First-principles data

DFT (r2SCAN) gives an O atom (bonded to 1 In, 2 Ga and 1 Zn; 3.56 Å from the defect) at interstitial H (charge +1; as a hydroxyl; nearest metals Ga at 2.4 Å, Zn at 2.5 Å, Ga at 3.2 Å, In at 3.3 Å and In at 3.6 Å) in amorphous In-Ga-Zn-O (In:Ga:Zn = 1:1:2) (remark: such values missed their lab check; a learned potential made the glass) a ¹⁷O quadrupole coupling constant (C_Q) of 2.22 MHz and an electric field gradient asymmetry parameter of 0.84.
r²SCAN+rVV10 gives the reaction GaCH3(g) + H* → GaH(CH3)* (insertion in a surface bond) at a surface Si atom on Si(110) with hydrogen termination (1.25 nm² supercell) an out-of-plane dipole moment change per cell from the starting surface to the transition state (outward positive) of 0.19 e Å, a Hirshfeld (stockholder) charge of the reacting Si atom in the transition structure of 0.01 e, a Hirshfeld (stockholder) charge of the reacting H atom in the transition structure of -0.10 e, a Hirshfeld (stockholder) charge of the reacting Ga atom in the transition structure of 0.26 e and a change in the cell's outward dipole (with the products adsorbed, from the surface before the step) of 0.06 e Å.
r²SCAN+rVV10 gives polar orthorhombic (Pca21) ZrO2 with Sr on 6.25% of the cation sites and compensating vacancies on 3.12% of the O sites ((111) film at 0% biaxial strain, one quasi-random Zr30Sr2O62 cell, single domain, axis 1 the long one and 3 along the polarization as counted from fluorite) a clamped-ion term e33^(0) of 0.55 C/m², an internal-strain contribution to the piezoelectric constant e33 of -2.13 C/m² and a clamped-ion component C33 of the elastic tensor of 399 GPa.
ωB97M-V//r²SCAN+rVV10 predicts that the reaction ZrCl2* + F* + SiCl4(g) → ZrCl3* + SiFCl3(g) at a top Zr atom (originally bonded to already come out onto the surface, 6.4 Å from its site, and has 6 F) on fluorinated m-ZrO₂(1̄11), F areal density 18.0 × 10¹⁴ cm⁻² (rebuilt surface, 1.33 nm² simulation cell) (remark: not checked against measurements; the surface has many rebuilt forms, and lower ones may exist; the surface is metastable, as it has a lower form) has a reaction energy for uptake of the ligand of -0.26 eV.
hybrid DFT (HSE06) predicts that Ta on Mo's site in free-standing monolayer 2H-MoSe2 has a q at E_F = E_VBM + E_g/2 of -1 e, a stable charge state, max. of 0.00 e and a lowest accessible stable charge state q of -1 e.
DFT (r2SCAN) gives decohesion at a (110) layer of interstitial hydrogen atoms in Mo (space group Im3̄m, no. 229) (3.56 H atoms/nm² (1 per 4 primitive surface cells), charge-neutral supercell, cleaved between atomic layers 2.23 Å apart, H on the relaxed cleavage surface) a work function Φ (of the face with H) of 4.5 eV.
r²SCAN+rVV10 predicts that the 180° domain wall on (010) in polar orthorhombic (Pca21) ZrO2 (with the tetragonal pattern kept and the polar layers in register, at +1% biaxial strain across the polar axis) has a Zr mean bond length (domain interior) of 2.170 Å, a mean Zr bond length at the domain wall of 2.189 Å and a mean Zr bond length at the transition state for domain-wall motion of 2.193 Å.
ωB97M-V//PBE0-D3(BJ) gives the gas-phase reaction TiCp(OiPr)3 → TiCpH(OiPr)2 + Me2CO (remark: not checked against measurements) a 298 K reaction enthalpy of 170.6 kJ/mol, a Gibbs free energy of reaction at 298 K and 1 bar of 115 kJ/mol, a Gibbs free energy of reaction at 500 K and 1 bar of 77 kJ/mol and a Gibbs free energy of reaction at 700 K and 1 bar of 38 kJ/mol.
transition-state theory with Eckart tunneling on r²SCAN-D4//ωB97X-D3(BJ) gives the gas-phase silylation CuCl + Si2Cl6 → Cu(SiCl3) + SiCl4 (remark: not checked against measurements; overstated, as the saddle lies below the reactants) a log10 k at 100 °C (high-pressure limit, k in cm³ molecule⁻¹ s⁻¹) of -9.6, a log10 k at 200 °C (high-pressure limit, k in cm³ molecule⁻¹ s⁻¹) of -9.5, a log10 k at 300 °C (high-pressure limit, k in cm³ molecule⁻¹ s⁻¹) of -9.6 and a log10 k at 400 °C (high-pressure limit, k in cm³ molecule⁻¹ s⁻¹) of -9.8.
r²SCAN ΔSCF on r²SCAN+rVV10 geometries gives an O atom (in a molecule with no bond to the surface; bonded to C; accepting 2 H bonds from O) of intact adsorbed tBuCOOH on non-crystalline SiO₂ carrying 4.1 OH per nm² of surface (adsorbed at a surface density of 0.69 × 10¹⁴ per cm²) (remark: its lab check passed, but had no case like this; one small patch, and a learned potential made the glass; the surface is metastable, as it has a lower form) an E_B(O 1s) (adsorbate-free surface E_vac = 0, calibrated to one experimental line) of 538.10 eV, an oxygen 1s core-electron binding energy shift (ΔCEBE) from the same level in the substrate of -0.10 eV, an O 1s XPS shift due to initial-state effects, measured from the substrate's own peak of -0.02 eV and a final-state contribution to the O 1s core-level shift relative to the substrate peak of -0.08 eV.
RPBE//rev-vdW-DF2 predicts that Cl5 V1 (space group P1̄, no. 2) (remark: not checked against measurements; has imaginary modes) has a harmonic-phonon reaction free energy for formation from solid V and Cl₂ gas (200 °C, 1 bar) of -0.568 eV/atom, a harmonic-phonon reaction free energy for formation from solid V and Cl₂ gas (300 °C, 1 bar) of -0.504 eV/atom and a harmonic-phonon reaction free energy for formation from solid V and Cl₂ gas (400 °C, 1 bar) of -0.442 eV/atom.
DFT (LDA) gives a parallel bilayer of BN midway between Ab Bc and Ab Ca stacking (at +4% biaxial strain, sites lettered from the bottom, anions in capitals) (remark: not checked against measurements) an energy relative to Ab Bc stacking of 5.71 meV per unit cell and a vdW gap d_vdW (atomic plane to atomic plane) of 3.268 Å.
ωB97M-V//r²SCAN+rVV10 gives the ligand transfer F* + TiCl4 → Cl* + TiFCl3, which hands Cl to a top Hf atom (originally bonded to 5 F and 3 O; already with 1 Cl in place of as many F) on fluorinated m-HfO₂(1̄11), F areal density 18.3 × 10¹⁴ cm⁻² (1.31 nm² surface cell) (remark: r2SCAN+rVV10 missed its lab check on barriers; the saddle may be that of another motion; the starting surface has a lower form; the surface is metastable, as it has a lower form) an activation energy E_a, referenced to the adsorbed state of 0.36 eV, an energy of the transition state relative to the isolated reactants of -0.34 eV and an E_a,rev (from an intermediate) of 0.03 eV.
r²SCAN ΔSCF predicts that C on Ge's site next to N on Ge's site in diamond-cubic Ge (space group Fd-3m) (at the measured lattice, charge -3, atom: N with 1 C at 1.24 Å and 1 Ge at 1.87 Å, part of the defect) (remark: such values missed their lab check; one k-point can split like atoms by about 0.3 eV) has a N 1s core-level shift with respect to N_Ge in the -1 charge state of 0.18 eV, an initial-state contribution to the N 1s core-level shift relative to substitutional N on the Ge site in charge state -1 of -0.30 eV and a final-state component of the N 1s CLS (vs. N_Ge with q = -1) of 0.48 eV.
PBE0-D3(BJ)/SMD//B3LYP-D4 gives the aqueous cleavage of the Si-O bond of Si(OSiH3)(OH)2-OSiH3 (a cluster model of SiO2) by OH⁻ (3 further explicit waters, etchant at 1 mol/L, associative path) (remark: this method missed its lab check) an activation free energy at 25 °C (largest rise from the reactants or any earlier minimum) of 62.0 kJ/mol and a base-10 logarithm of the per-bond Eyring rate in s⁻¹ at 25 °C and an etchant concentration of 1 mol L⁻¹ of 1.9.
DFT (r2SCAN) gives a Zn atom (bonded to 4 O; to 5 O without the defect; 3.60 Å from the defect) at interstitial H (charge -1; as a hydroxyl; nearest metals Ga at 2.4 Å, In at 2.6 Å, Ga at 2.7 Å, Ga at 2.9 Å and Zn at 3.1 Å) in amorphous InGaZnO₄ generated with a cooling rate of 3 K/ps (remark: such values missed their lab check; a learned potential made the glass; metals trap two of the electrons, and in HSE06 such forms are almost never as stable as charge +1) a zinc-67 quadrupolar coupling C_Q of 22.7 MHz and an electric field gradient asymmetry parameter of 0.41.